Simulation summary

Within r2SCAN+rVV10, C_i× in RuNb3 (Fm-3m, No. 225) (cell size N_atoms = 32) is found to have a N(E) within ~0.4 eV of EF of 0.572 states/eV per atom.
Within HSE06 hybrid DFT, Sr2MgAu4Si3 (P-4m2) is found to have a N(E) within ~0.4 eV of EF of 0.312 states/eV per atom.
Within HSE06 hybrid DFT, a neutral Se vacancy (site 2 of 2) in Sc4PSe2S (P2/m) (32-atom cell) is found to have a N(E) within ~0.4 eV of EF of 0.365 states/eV per atom.
Within HSEsol, Ca_Pt× in Ni6Pt2LaCaB2 (P6/mmm, No. 191) (cell size N_atoms = 36) (remark: doubtful: the average over energy may be far from the value at the Fermi level itself, and can even change the other way) is found to have a N(E) within ~0.4 eV of EF of 0.267 states/eV per atom.
Within HISS, Ca_La in Sn3La4 (I-43d, No. 220) (6.25% Ca substitution) (remark: doubtful) is found to have a N(E) within ~0.4 eV of EF of 0.347 states/eV per atom.
Within r2SCAN meta-GGA, V_Ta× in GaCuTa4 (I422, No. 97) (cell size N_atoms = 24) is found to have a N(E) within ~0.4 eV of EF of 0.736 states/eV per atom.
Ta_Mo× in MoTa2Se4Te2 (P3m1, No. 156) (cell size N_atoms = 36) was studied in HSE06 hybrid DFT (remark: doubtful: the cells may differ in a second way, such as a distortion that only some of them made, so their differences needn't come from the stated change), where its N(E) within ~0.4 eV of EF equals 0.411 states/eV per atom.
Br_Sb× in La5Sb3Br (P6_3/mcm, No. 193) (cell size N_atoms = 36) was studied in r2SCAN meta-GGA, where its N(E) within ~0.4 eV of EF equals 0.729 states/eV per atom.
Ru substituting for Co in inverse Heusler Mn2CoGa (F-43m) (1 in 8) was studied in DFT (PBEsol) (remark: doubtful), where its N(E) within ~0.4 eV of EF equals 0.544 states/eV per atom, its spin polarisation in the vicinity of the Fermi level equals 59.45 %, its net spin magnetization integrated over the cell equals 15.23 Bohr magnetons and its largest atomic spin magnetic moment equals 2.651 Bohr magnetons.
Within r2SCAN+SOC, a neutral Ge vacancy in Sr5Ge2Sb (Fmmm) (32-atom cell) is found to have a N(E) within ~0.4 eV of EF of 0.393 states/eV per atom.
Within WC, Se_S (site 1 of 2) in Ti4BaS8 (R-3m, No. 166) (3.12% Se substitution) is found to have a N(E) within ~0.4 eV of EF of 0.515 states/eV per atom.
Within r2SCAN+D3(BJ), Hf_Y (site 3 of 4) in Sn8CuY4 (Pmm2, No. 25) (1 of 8 replaced) is found to have a N(E) within ~0.4 eV of EF of 0.327 states/eV per atom.